Computed values

Within the study of adsorption in BEEF-vdW (on RPBE's structures), a (001)-oriented surface of Fe-Ni compound Fe$_4$Ni [Fmmm] is found to have a spread of the adsorption energy of O over BEEF-vdW's ensemble of 0.20 eV.

Within the study of adsorption in BEEF-vdW (on RPBE's structures), a (001)-oriented surface of Ti-Ni-Ag compound Ti$_4$NiAg [P4/mmm] is found to have a spread of the adsorption energy of O over BEEF-vdW's ensemble of 0.31 eV.

Within the study of adsorption in BEEF-vdW (on RPBE's structures), the (112) surface of SrCu2Sb2 [P4/nmm] (slab: large) is found to have a spread of the adsorption energy of O over BEEF-vdW's ensemble of 0.47 eV.

Within the study of adsorption in BEEF-vdW (on RPBE's structures), a (001)-oriented surface of Fe$_5$SiB$_2$ [I4/mcm] is found to have a spread of the adsorption energy of O over BEEF-vdW's ensemble of 0.26 eV.